Computed values

Y3AuZn (space group Cmcm, #63) was studied in DFT (r2SCAN), where its mean Bader basin volume (Y) equals 20.6 Å³, its mean Bader basin volume (Au) equals 34.5 Å³ and its mean Bader basin volume (Zn) equals 27.4 Å³.